Task: estimate the r2SCAN+SOC result for Pt substituting for Rh in Ca2 Rh1 (space group Fm-3m) (1-in-16 replacement).
Answer: electronic DOS in a window of about ±0.4 eV centered on the Fermi energy 0.606 states/eV per atom

Task: estimate the DFT-r2SCAN result for Zn substituting for Co (site 1 of 2) in Co3 Mn4 Ru1 (space group Pmmm) (1-in-12 replacement).
Answer: electronic DOS in a window of about ±0.4 eV centered on the Fermi energy 0.758 states/eV per atom, spin polarization near the Fermi level 51.82 %, net spin magnetic moment per cell 63.86 μB and max. atomic spin moment ms 3.330 μB

Q: What does DFT-r2SCAN give for a neutral Te monovacancy in scandium monotelluride (space group P4/nmm) (32 atoms per supercell)?
A: The electronic DOS in a window of about ±0.4 eV centered on the Fermi energy is 0.662 states/eV per atom.

Task: estimate the r2SCAN+SOC result for Ca3Pd7Ag2 (space group C2/m).
Answer: electronic DOS in a window of about ±0.4 eV centered on the Fermi energy 0.431 states/eV per atom